gas-phase negative ion formation via e⁻ + IrF2Cl2 → IrF2Cl + Cl⁻ was studied in ωB97M-V//ωB97X-D3(BJ) (remark: not checked against measurements), where its thermochemical threshold at 0 K equals -1.18 eV. The (V_Al + H_i) complex in α-Al2O3 (charge -1, spin 1/2, about C1 symmetry, nucleus: Al with 6 O at 1.75 to 2.08 Å, 1.94 Å from the atom with the most spin) was studied in r²SCAN on HSE06 geometries, where its ²⁷Al nuclear quadrupole coupling constant (NQCC) equals -5.17 MHz and its atomic spin population (Voronoi partitioning) equals -0.006 electrons. Within rev-vdW-DF2, the reaction COH* → OH* + C* on Rh(111) (remark: this method missed its lab check) is found to have an activation energy from the adsorbed reactant of 1.71 eV. Within PBEsol ΔSCF on r²SCAN+rVV10 geometries, a Ga atom (bonded to 3 C, and to O of the surface) of intact adsorbed GaMe3 on amorphous HfO2 bearing 6.7 OH groups per square nanometer (adsorbed at a surface density of 0.84 × 10¹⁴ per cm²) (remark: its lab check passed, but had no case like this; one small patch, and a learned potential made the glass; its calibration, in a metal, may not carry over) is found to have a Ga 2p3/2 binding energy (referenced to the vacuum level of the adsorbate-free surface, calibrated to one measured line) of 1120.36 eV. BaIr2In9 (P6/mmm) (r2SCAN structure) was studied in PBEsol, where its G/A (ballistic) across (0001) equals 0.203 ×10¹⁵ S/m², its G/A (ballistic) across (10-10) equals 0.156 ×10¹⁵ S/m², its G/A (ballistic) across (11-20) equals 0.156 ×10¹⁵ S/m² and its G/A (ballistic) across (10-11) equals 0.193 ×10¹⁵ S/m². Within rev-vdW-DF2, one Ni atom filling a single Mo vacancy 5.0 Å beneath the Si-terminated (112) facet of tetragonal-phase MoSi2 (remark: this method missed its lab check on pure metals) is found to have an E_sub (Ni replacing Mo, vs. solid Mo and FM solid Ni) of 1.83 eV. Within rev-vdW-DF2, cyclo[CH(SiI)CHCHCHCH]* on Si-terminated TaSi2(10-12) (remark: this method missed its lab check) is found to have an energy of formation from HI(g), SiH4(g), CH4(g) and H2(g) of 3.55 eV. Within RPBE on rescaled r²SCAN geometries, a freestanding 0.5 nm thick membrane with (100) surface orientation, made of Ta (Im-3m) (3-layer slab at 300 K, current in the [001] direction) (remark: not checked against measurements) is found to have a ballistic conductance per width G/W at -0.2 eV relative to the Fermi level of 8.39 G₀/nm, a ballistic conductance per width G/W at -0.1 eV relative to the Fermi level of 7.92 G₀/nm, a ballistic conductance per width G/W at +0.1 eV relative to the Fermi level of 5.58 G₀/nm and a ballistic conductance per width G/W at +0.2 eV relative to the Fermi level of 3.95 G₀/nm. A C atom (in C4H10O3P; bonded to 2 H and 2 C; C-C 1.52 Å) of reacted BuPO3H2 (split into C4H10O3P (on Si) and H (on O)) on dehydrated amorphous SiO2 with strained, exposed Si sites and 1.4 free OH/nm² (adsorbed at a surface density of 0.69 × 10¹⁴ per cm²) was studied in r²SCAN ΔSCF on r²SCAN+rVV10 geometries (remark: its lab check passed, but had no case like this; one small patch, and a learned potential made the glass; the surface is metastable, as it has a lower form; other products may be lower), where its C 1s binding energy (referenced to the vacuum level of the adsorbate-free surface, calibrated to one measured line) equals 290.71 eV. SiH3N(C(CH3)(NCH(CH3)2))(CH(CH3)2)* → SiH2N(C(CH3)(NCH(CH3)2))(CH(CH3)2)* + H* on the Ni/Si-terminated NiSi(111) surface was studied in RPBE//rev-vdW-DF2 (remark: not checked against measurements), where its reaction energy relative to isolated adsorbed species, without coadsorbate interactions equals -1.53 eV. Within RPBE on r²SCAN geometries, the Si PKA in SiC (P6_3mc) (polytype 4H, site: one of the inequivalent positions, coordination: 4 C, cell: 192 atoms at 0 K, recoil direction: [0.83 -1 0.17 -0.06], angle to bonded-neighbor direction: 51°, impact parameter: 0.6 Å to C lying 3.6 Å ahead, recoil energy: 51.4 eV, one run) (remark: not checked against measurements) is found to have a stored energy of the relaxed damage of 9.87 eV. Within transition-state theory with Eckart tunneling on PBE0-D3(BJ)//ωB97X-D3(BJ), the gas-phase addition of HCHO to OsO4 to form OsO2(HCOO)(OH) (remark: not checked against measurements; may be far slower at low pressure) is found to have a log10 of the high-pressure-limit rate constant (cm³ molecule⁻¹ s⁻¹) at 100 °C of -24.3, a log10 of the high-pressure-limit rate constant (cm³ molecule⁻¹ s⁻¹) at 200 °C of -22.0, a log10 of the high-pressure-limit rate constant (cm³ molecule⁻¹ s⁻¹) at 300 °C of -20.4 and a log10 of the high-pressure-limit rate constant (cm³ molecule⁻¹ s⁻¹) at 400 °C of -19.3.